Calculated properties

amorphous In-Ga-Zn oxide (In:Ga:Zn = 3:1:1), In atom (neighbours O at 2.10, 2.11, 2.14 and 2.20 Å; H at 1.83 Å; nearest metal In at 3.18 Å; 1.83 Å from the defect) at an O vacancy holding one H (charge +1; as H on metal; the missing O was bonded to 3 In and 1 Zn; nearest metals In at 2.1 Å, In at 2.2 Å, Zn at 2.2 Å, In at 2.4 Å and Ga at 2.9 Å) / r²SCAN ΔSCF (remark: not checked against measurements; a learned potential made the glass; without the cell's charged background, about 0.2 eV higher per unit of positive charge) / ΔBE(In 3d) relative to the In mean in the defect-free film 0.14 eV
a-In–Ga–Zn–O with cation ratio In:Ga:Zn = 10:1:1, In atom (with a share of the trapped electrons; neighbours O at 2.07, 2.15 and 2.34 Å; H at 2.00 Å; nearest metal In at 2.92 Å; 1.66 Å from the defect) at an O vacancy with one H 2.1 Å away (charge -1; as H on metal; the missing O was bonded to 3 In and 1 Zn; the metals nearest to the vacant site are In at 1.6 Å, In at 1.8 Å, Zn at 2.4 Å, In at 2.8 Å and In at 3.5 Å) / HSE06 ΔSCF on r²SCAN geometries (remark: not checked against measurements; a learned potential made the glass; it may ionize in a larger cell; metals trap two of the electrons, and in HSE06 such forms are almost never as stable as charge +1; without the cell's charged background, about 0.2 eV higher per unit of positive charge) / ΔBE(In 3d) relative to the In mean in the defect-free film -0.45 eV
a-In–Ga–Zn–O with cation ratio In:Ga:Zn = 5:1:6, In atom (with a share of the trapped electrons; neighbours O at 2.14, 2.19, 2.23 and 2.35 Å; nearest metal Zn at 2.53 Å; 2.51 Å from the defect) at interstitial H (charge -1; as a hydroxyl; nearest metals Zn at 2.3 Å, Zn at 2.4 Å, Zn at 2.5 Å, In at 2.5 Å and Zn at 2.8 Å) / r²SCAN ΔSCF (remark: not checked against measurements; a learned potential made the glass; it may ionize in a larger cell; metals trap two of the electrons, and in HSE06 such forms are almost never as stable as charge +1; without the cell's charged background, about 0.2 eV higher per unit of positive charge) / ΔBE(In 3d) relative to the In mean in the defect-free film -0.40 eV
a-InGaO (In:Ga = 1:2), random atom, defectless / r²SCAN ΔSCF (remark: not checked against measurements; a learned potential made the glass) / In 3d ⟨ΔE$_{b}$⟩ over 16 sites (zero at the mean In binding energy of the film without defects) 0.04 eV / ΔBE(In 3d) relative to the In mean in the defect-free film (min of 16 sites) -0.39 eV / maximum ΔE$_{B}$(In 3d) over 16 sites, referenced to the mean for In in the defect-free film 0.47 eV / 1σ width of the In 3d core-level shift (CLS) distribution for 16 sites 0.26 eV / average In 3d chemical shift for indium bonded to 5 O (6 sites, relative to the mean indium binding energy in the defect-free film) 0.14 eV / average In 3d chemical shift for indium bonded to 6 O (9 sites, relative to the mean indium binding energy in the defect-free film) 0.00 eV
a-In–Ga–Zn–O with cation ratio In:Ga:Zn = 4:1:1, In atom (neighbours O at 2.12, 2.13, 2.14, 2.18 and 2.22 Å; nearest metal Ga at 3.15 Å; 2.54 Å from the defect) at interstitial H (charge +1; as a hydroxyl; nearest metals In at 2.5 Å, Zn at 2.5 Å, In at 2.6 Å, In at 2.8 Å and In at 3.0 Å) / LAK ΔSCF on r²SCAN geometries (remark: not checked against measurements; a learned potential made the glass; without the cell's charged background, about 0.2 eV higher per unit of positive charge) / ΔBE(In 3d) relative to the In mean in the defect-free film 0.74 eV
a-In–Ga–Zn–O with cation ratio In:Ga:Zn = 2:1:3, In atom (neighbours O at 2.09, 2.21, 2.21, 2.23 and 2.37 Å; H at 1.88 Å; nearest metal Zn at 2.95 Å; 1.88 Å from the defect) at an O vacancy holding one H (charge -1; as H on metal; the missing O was bonded to 2 In, 1 Ga and 1 Zn; nearest metals In at 2.0 Å, In at 2.2 Å, Zn at 2.5 Å, Ga at 3.0 Å and Zn at 3.1 Å) / r²SCAN ΔSCF (remark: not checked against measurements; a learned potential made the glass; metals trap two of the electrons, and in HSE06 such forms are almost never as stable as charge +1; without the cell's charged background, about 0.2 eV higher per unit of positive charge) / ΔBE(In 3d) relative to the In mean in the defect-free film 0.05 eV
a-InZnO (In:Zn = 2:1), In atom (with a share of the trapped electrons; neighbours O at 2.06, 2.13, 2.19 and 2.28 Å; nearest metal In at 2.78 Å; 1.75 Å from the defect) at an O vacancy holding one H (charge -1; as H on metal; the missing O was bonded to 3 In; nearest metals In at 1.7 Å, In at 1.9 Å, In at 2.2 Å, In at 3.3 Å and In at 3.7 Å) / r²SCAN ΔSCF (remark: not checked against measurements; a learned potential made the glass; it may ionize in a larger cell; metals trap two of the electrons, and in HSE06 such forms are almost never as stable as charge +1; without the cell's charged background, about 0.2 eV higher per unit of positive charge) / ΔBE(In 3d) relative to the In mean in the defect-free film -0.39 eV
a-In–Ga–Zn–O with cation ratio In:Ga:Zn = 2:3:1, In atom (neighbours O at 2.01, 2.15, 2.16, 2.19, 2.35 and 2.37 Å; nearest metal In at 3.01 Å), melt-quench model no. 6, without defects / r²SCAN ΔSCF (remark: not checked against measurements; a learned potential made the glass) / ΔBE(In 3d) relative to the In mean in the defect-free film 0.04 eV
In$_{2}$O$_{3}$ (amorphous), In atom (neighbours O at 2.14, 2.14, 2.16, 2.18 and 2.34 Å; H at 2.04 Å; nearest metal In at 3.14 Å; 2.04 Å from the defect) at an O vacancy holding one H (charge +1; as H on metal; the missing O was bonded to 4 In; nearest metals In at 2.2 Å, In at 2.3 Å, In at 2.3 Å, In at 2.6 Å and In at 3.9 Å) / r²SCAN ΔSCF (remark: not checked against measurements; a learned potential made the glass; without the cell's charged background, about 0.2 eV higher per unit of positive charge) / ΔBE(In 3d) relative to the In mean in the defect-free film 0.11 eV
amorphous SiO$_{2}$ film on amorphous InGaZnO$_{4}$, In atom (bonded to 4 O at 2.00 to 2.47 Å and 1 N at 2.15 Å; bonded to the added N; 0.1 Å into the amorphous SiO2 from the interface) at an O vacancy with added N (charge 0; spin moment 1 μB; 1.3 Å into the amorphous InGaZnO4 from the interface) in a stack / HSE06 ΔSCF (remark: atoms' shifts narrowly missed their lab check; one small model of the interface; the mean of any spin-split line; includes this model's interface dipole) / In 3d chemical shift from the average binding energy in the bulk-like region of the amorphous InGaZnO$_{4}$ in the absence of the defect -0.02 eV
a-In–Ga–Zn–O with cation ratio In:Ga:Zn = 1:4:1, metal with a share of the trapped electrons at interstitial H (charge -1; with two electrons trapped on metals) / HSE06 ΔSCF on r²SCAN geometries (remark: not checked against measurements; a learned potential made the glass; without the cell's charged background, about 0.2 eV higher per unit of positive charge; some sites may ionize in a larger cell; some sites aren't minima in HSE06; most sites include a lasting rearrangement of the glass; most sites are probably less stable than at charge +1) / In 3d XPS binding-energy shift from the element's average in the defect-free film (mean over 33 In-occupied sites) -0.57 eV / In 3d binding energy minus its mean value in the defect-free film (minimum over 33 In sites) -0.99 eV / In 3d core-level binding energy shift relative to the In average in the defect-free film (maximum over 33 sites where the atom is In) -0.08 eV / average In 3d chemical shift for indium bonded to 3 O (9 sites, relative to the mean indium binding energy in the defect-free film) -0.48 eV / average In 3d chemical shift for indium bonded to 4 O (16 sites, relative to the mean indium binding energy in the defect-free film) -0.60 eV / average In 3d chemical shift for indium bonded to 5 O (8 sites, relative to the mean indium binding energy in the defect-free film) -0.60 eV
amorphous InGaZnO4, In atom (neighbours O at 2.05, 2.06, 2.07 and 2.13 Å; nearest metal Ga at 3.17 Å; 2.19 Å from the defect) at an O vacancy (charge +2; the missing O was bonded to 3 In; nearest metals In at 2.1 Å, In at 2.2 Å, In at 2.4 Å, Ga at 3.2 Å and In at 3.3 Å) / LAK ΔSCF on r²SCAN geometries (remark: not checked against measurements; a learned potential made the glass; without the cell's charged background, about 0.2 eV higher per unit of positive charge) / ΔBE(In 3d) relative to the In mean in the defect-free film 0.67 eV
a-In–Ga–Zn–O with cation ratio In:Ga:Zn = 2:1:2, In atom (with a share of the trapped electrons; neighbours O at 2.10, 2.24, 2.28 and 2.46 Å; nearest metal Ga at 2.62 Å; 2.2 Å from the defect) at an O vacancy holding one H (charge -1; as H on metal; the missing O was bonded to 3 In and 1 Ga; nearest metals Ga at 1.8 Å, In at 2.2 Å, In at 2.4 Å, In at 2.5 Å and Ga at 3.4 Å) / LAK ΔSCF on r²SCAN geometries (remark: not checked against measurements; a learned potential made the glass; it may ionize in a larger cell; metals trap two of the electrons, and in HSE06 such forms are almost never as stable as charge +1; without the cell's charged background, about 0.2 eV higher per unit of positive charge) / ΔBE(In 3d) relative to the In mean in the defect-free film -0.42 eV
a-InZnO (In:Zn = 1:2), In atom (with a share of the trapped electrons; neighbours O at 2.11, 2.16, 2.24 and 2.26 Å; nearest metal In at 2.98 Å; 3.97 Å from the defect) at interstitial H (charge -1; as a hydroxyl; nearest metals Zn at 2.7 Å, In at 2.7 Å, Zn at 2.8 Å, Zn at 3.1 Å and Zn at 3.1 Å) / LAK ΔSCF on r²SCAN geometries (remark: not checked against measurements; a learned potential made the glass; it may ionize in a larger cell; metals trap two of the electrons, and in HSE06 such forms are almost never as stable as charge +1; includes a lasting rearrangement of the glass; without the cell's charged background, about 0.2 eV higher per unit of positive charge) / ΔBE(In 3d) relative to the In mean in the defect-free film -0.47 eV
a-InGaO (In:Ga = 3:1), In atom (with a share of the trapped electrons; neighbours O at 2.17, 2.17, 2.25 and 2.33 Å; nearest metal In at 2.91 Å; 2.66 Å from the defect) at an O vacancy holding one H (charge -1; as H on metal; the missing O was bonded to 3 In and 1 Ga; nearest metals In at 1.9 Å, In at 2.0 Å, Ga at 2.1 Å, In at 2.7 Å and Ga at 3.7 Å) / LAK ΔSCF on r²SCAN geometries (remark: not checked against measurements; a learned potential made the glass; it may ionize in a larger cell; metals trap two of the electrons, and in HSE06 such forms are almost never as stable as charge +1; without the cell's charged background, about 0.2 eV higher per unit of positive charge) / ΔBE(In 3d) relative to the In mean in the defect-free film -0.36 eV
a-InZnO (In:Zn = 1:1), In atom (neighbours O at 2.06, 2.11, 2.14, 2.26 and 2.38 Å; nearest metal In at 3.37 Å; 3.55 Å from the defect) at an O vacancy (charge +2; the missing O was bonded to 4 In; nearest metals In at 2.3 Å, In at 2.5 Å, In at 2.7 Å, In at 2.8 Å and Zn at 3.1 Å) / HSE06 ΔSCF on r²SCAN geometries (remark: not checked against measurements; a learned potential made the glass; includes a lasting rearrangement of the glass; without the cell's charged background, about 0.2 eV higher per unit of positive charge) / ΔBE(In 3d) relative to the In mean in the defect-free film 0.55 eV
a-InGaO (In:Ga = 2:1), In atom (neighbours O at 2.05, 2.08, 2.16, 2.27 and 2.29 Å; nearest metal Ga at 3.00 Å), melt-quench model no. 8, without defects / LAK ΔSCF on r²SCAN geometries (remark: not checked against measurements; a learned potential made the glass) / ΔBE(In 3d) relative to the In mean in the defect-free film 0.35 eV
a-InZnO (In:Zn = 5:1), In atom (neighbours O at 2.08, 2.13, 2.15, 2.18 and 2.21 Å; H at 1.89 Å; nearest metal Zn at 3.13 Å; 1.89 Å from the defect) at an O vacancy with one H 4.1 Å away (charge +1; as H on metal; the missing O was bonded to 4 In; the metals nearest to the vacant site are In at 2.2 Å, In at 2.3 Å, In at 2.5 Å, In at 2.7 Å and Zn at 2.9 Å) / LAK ΔSCF on r²SCAN geometries (remark: not checked against measurements; a learned potential made the glass; without the cell's charged background, about 0.2 eV higher per unit of positive charge) / ΔBE(In 3d) relative to the In mean in the defect-free film -0.28 eV
a-InGaO (In:Ga = 1:1), In atom (neighbours O at 2.05, 2.10, 2.18, 2.25 and 2.30 Å; nearest metal Ga at 3.29 Å; 3.49 Å from the defect) at an O vacancy (charge +2; the missing O was bonded to 3 Ga; nearest metals Ga at 2.2 Å, Ga at 2.2 Å, Ga at 2.8 Å, Ga at 2.9 Å and Ga at 3.5 Å) / HSE06 ΔSCF on r²SCAN geometries (remark: not checked against measurements; a learned potential made the glass; without the cell's charged background, about 0.2 eV higher per unit of positive charge) / ΔBE(In 3d) relative to the In mean in the defect-free film 0.50 eV
a-InZnO (In:Zn = 1:5), In atom (neighbours O at 2.03, 2.05, 2.05 and 2.10 Å; nearest metal Zn at 2.95 Å), melt-quench model no. 6, without defects / HSE06 ΔSCF on r²SCAN geometries (remark: not checked against measurements; a learned potential made the glass) / ΔBE(In 3d) relative to the In mean in the defect-free film 0.39 eV
amorphous In-Ga-Zn oxide (In:Ga:Zn = 1:3:6), In atom (with a share of the trapped electrons; neighbours O at 2.14, 2.18 and 2.23 Å; nearest metal Ga at 2.65 Å; 2.83 Å from the defect) at interstitial H (charge -1; as a hydroxyl; nearest metals Zn at 2.6 Å, Zn at 2.6 Å, Zn at 2.6 Å, Ga at 2.7 Å and Zn at 2.7 Å) / r²SCAN ΔSCF (remark: not checked against measurements; a learned potential made the glass; metals trap two of the electrons, and in HSE06 such forms are almost never as stable as charge +1; includes a lasting rearrangement of the glass; without the cell's charged background, about 0.2 eV higher per unit of positive charge) / ΔBE(In 3d) relative to the In mean in the defect-free film -0.14 eV
a-In–Ga–Zn–O with cation ratio In:Ga:Zn = 3:1:2, nearest metal to an H on metal at an O vacancy holding one H (charge -1; with two electrons trapped on metals) / LAK ΔSCF on r²SCAN geometries (remark: not checked against measurements; a learned potential made the glass; without the cell's charged background, about 0.2 eV higher per unit of positive charge; most sites may ionize in a larger cell; some sites aren't minima in HSE06; some sites include a lasting rearrangement of the glass; most sites are probably less stable than at charge +1) / In 3d XPS binding-energy shift from the element's average in the defect-free film (mean over 7 In-occupied sites) -0.04 eV / In 3d binding energy minus its mean value in the defect-free film (minimum over 7 In sites) -0.23 eV / In 3d core-level binding energy shift relative to the In average in the defect-free film (maximum over 7 sites where the atom is In) 0.19 eV / site-averaged indium 3d core-electron binding energy shift (ΔCEBE) for the 4 sites bonded to 4 oxygen and 1 hydrogen atoms, relative to the indium mean in the defect-free film -0.05 eV / site-averaged indium 3d core-electron binding energy shift (ΔCEBE) for the 3 sites bonded to 5 oxygen and 1 hydrogen atoms, relative to the indium mean in the defect-free film -0.02 eV
amorphous In-Ga-Zn oxide (In:Ga:Zn = 5:1:3), In atom (with a share of the trapped electrons; neighbours O at 2.10, 2.24, 2.25 and 2.33 Å; nearest metal Zn at 2.58 Å; 2.61 Å from the defect) at interstitial H (charge -1; as a hydroxyl; nearest metals In at 2.5 Å, In at 2.6 Å, In at 2.6 Å, Ga at 2.7 Å and Zn at 3.0 Å) / r²SCAN ΔSCF (remark: not checked against measurements; a learned potential made the glass; it may ionize in a larger cell; metals trap two of the electrons, and in HSE06 such forms are almost never as stable as charge +1; without the cell's charged background, about 0.2 eV higher per unit of positive charge) / ΔBE(In 3d) relative to the In mean in the defect-free film -0.33 eV
amorphous HfO$_{2}$ film on amorphous InGa$_{3}$Zn$_{2}$O$_{8}$, In atom (bonded to 6 O at 2.05 to 2.35 Å; 3.6 Å from the defect's centre; 2.4 Å into the amorphous InGa3Zn2O8 from the interface) at an O vacancy with added 2 H (charge +4; 1.0 Å into the amorphous HfO2 from the interface) in a stack / HSE06 ΔSCF (remark: atoms' shifts narrowly missed their lab check; one small model of the interface; includes a wider rearrangement of the stack; the passivant doesn't stay bonded at the defect) / In 3d chemical shift from the average binding energy in the bulk-like region of the amorphous InGa$_{3}$Zn$_{2}$O$_{8}$ in the absence of the defect 0.56 eV
a-In–Ga–Zn–O with cation ratio In:Ga:Zn = 3:2:1, In atom (with a share of the trapped electrons; neighbours O at 2.15, 2.25 and 2.32 Å; nearest metal Ga at 2.67 Å; 3.34 Å from the defect) at interstitial H (charge -1; as a hydroxyl; nearest metals Ga at 2.4 Å, Ga at 2.5 Å, In at 2.6 Å, In at 2.9 Å and Ga at 3.3 Å) / HSE06 ΔSCF on r²SCAN geometries (remark: not checked against measurements; a learned potential made the glass; metals trap two of the electrons, and in HSE06 such forms are almost never as stable as charge +1; without the cell's charged background, about 0.2 eV higher per unit of positive charge) / ΔBE(In 3d) relative to the In mean in the defect-free film -0.36 eV
amorphous Al$_{2}$O$_{3}$ film on amorphous InGaZnO$_{4}$, In atom (bonded to 4 O at 2.03 to 2.17 Å; 3.7 Å from the defect's centre; 0.5 Å into the amorphous InGaZnO4 from the interface) at an O vacancy with added N (charge +5; 3.5 Å into the amorphous InGaZnO4 from the interface) in a stack / HSE06 ΔSCF (remark: atoms' shifts narrowly missed their lab check; one small model of the interface; includes a wider rearrangement of the stack; an unsure alignment; atoms move off their sites; the defect has rebonded away from its first site) / change in the same atom's In 3d binding energy on introducing the defect 1.07 eV
a-InGaO (In:Ga = 1:5), In atom (neighbours O at 2.07, 2.10, 2.16, 2.17, 2.19 and 2.33 Å; nearest metal Ga at 3.11 Å), melt-quench model no. 4, without defects / HSE06 ΔSCF on r²SCAN geometries (remark: not checked against measurements; a learned potential made the glass) / ΔBE(In 3d) relative to the In mean in the defect-free film -0.29 eV
ZB InP, V$_{\mathrm{P}}$–N$_{\mathrm{P}}$ complex, charge -1, atom: In with 1 N at 2.28 Å, 2 P at 2.63 to 2.76 Å and 1 In at 3.10 Å, 2.3 Å from the defect / PBEsol ΔSCF on r²SCAN geometries (remark: such values missed their lab check, which had only other elements; one k-point can split like atoms by about 0.3 eV) / ΔBE(In 3d) vs. defect-free bulk -0.49 eV
amorphous In-Ga-Zn oxide (In:Ga:Zn = 2:1:1), In atom (neighbours O at 2.07, 2.11, 2.11, 2.18 and 2.31 Å; nearest metal In at 3.27 Å; 2.18 Å from the defect) at an O vacancy (charge +2; the missing O was bonded to 3 In and 1 Zn; nearest metals In at 2.2 Å, In at 2.4 Å, In at 2.4 Å, Zn at 2.9 Å and Ga at 3.5 Å) / HSE06 ΔSCF on r²SCAN geometries (remark: not checked against measurements; a learned potential made the glass; includes a lasting rearrangement of the glass; without the cell's charged background, about 0.2 eV higher per unit of positive charge) / ΔBE(In 3d) relative to the In mean in the defect-free film 0.35 eV
a-In–Ga–Zn–O with cation ratio In:Ga:Zn = 1:2:1, In atom (neighbours O at 2.06, 2.08, 2.10 and 2.10 Å; nearest metal Ga at 3.19 Å; 3.4 Å from the defect) at interstitial H (charge +1; as a hydroxyl; nearest metals Ga at 2.4 Å, Zn at 2.6 Å, Ga at 2.7 Å, Ga at 3.3 Å and In at 3.4 Å) / LAK ΔSCF on r²SCAN geometries (remark: not checked against measurements; a learned potential made the glass; without the cell's charged background, about 0.2 eV higher per unit of positive charge) / ΔBE(In 3d) relative to the In mean in the defect-free film 0.99 eV
CuAu-type In$_{0.5}$Ga$_{0.5}$As, Ru$_{\mathrm{Ga}}$, In and Ga in alternate (001) planes (the real alloy is mostly random), charge +1, atom: In with 4 As at 2.62 to 2.67 Å, 4.2 Å from the defect / r²SCAN ΔSCF (remark: such values missed their lab check, which had only other elements; one k-point can split like atoms by about 0.3 eV) / ΔBE(In 3d) vs. defect-free bulk 0.13 eV / initial-state term of ΔE$_{B}$(In 3d) (defective minus perfect crystal) 0.19 eV / final-state relaxation contribution to the In 3d BE shift from the perfect-lattice value -0.06 eV